Computed values

transition-state theory on optB88-vdW//r2SCAN+rVV10 (no better than guessing on published processes) gives the initial uptake of dicarbonyl(methylcyclopentadienyl)(nitrosyl)molybdenum after the inhibitor acetylacetone (enol) (100 Pa; a full layer wherever it stays) on bare Mo(110) versus amorphous Si3N4 with 4.3 NH2 and 4.3 NH per nm² (precursor at 10 Pa) (remark: r2SCAN+rVV10 missed its lab check on sticking probabilities; first steps on ideal surfaces, not a film's selectivity; one patch of a glass that a learned potential made; the slab has a lower form; this approach missed its lab check on selectivity; uptake on Mo(110) is rough) a log10 of the uptake rate on Mo(110) over that on Si3N4 (150 °C) of -11.9, a log10 of the uptake rate on Mo(110) over that on Si3N4 (250 °C) of -10.2 and a log10 of the uptake rate on Mo(110) over that on Si3N4 (350 °C) of -9.0.